Calculated properties

CSi$_{3}$ in P-4m2, no. 115, ε$_{biax}$ = -0.8% in the (001) plane by r²SCAN (remark: doubtful) => bulk resistivity at room temperature 58.4 μΩ-cm
calcium rhodium silicide (Ca$_{2}$RhSi) in Amm2, no. 38 by PBEsol => bulk resistivity at room temperature 33.3 μΩ-cm
delafossite CoO$_{2}$Pd in R-3m, no. 166, +1.2% shear deformation between [11-20] and [0001] by r²SCAN => bulk resistivity at room temperature 4.8 μΩ-cm; vs expt.: unstrained CoO2Pd (delafossite, R-3m): resistivity 2 μΩ cm (in the basal plane, 298 K)
YNiGa$_{2}$ intermetallic in R-3m, no. 166, keeping the YNiSi$_{2}$ lattice by PBEsol => bulk resistivity at room temperature 20.4 μΩ-cm